- elementary step Al(CH$_3$)F$_2$* → AlF$_2$* + CH$_3$* on IrAl(110) with mixed Al/Ir termination: RPBE//rev-vdW-DF2 (remark: an earlier saddle may be higher; only an estimate, as no saddle converged) activation energy (E$_a$) relative to the adsorbed reactant state 0.32 eV, E$_{TS}$ relative to the gas-phase reactant -0.98 eV
- reaction Mo(cyclo[C(CH2)CHCHCHCHCH])(PhMe)* → Mo(PhMe)* + cyclo[C(CH2)CHCHCHCHCH]* on Mo(110): optB88-vdW//rev-vdW-DF2 (remark: the same calculation in rev-vdW-DF2 missed its lab check; the saddle has no imaginary mode on a rigid slab; the barrier may be far too high, as the path may not begin at the reactant's lowest pose) activation energy (E$_a$) relative to the adsorbed reactant state 1.26 eV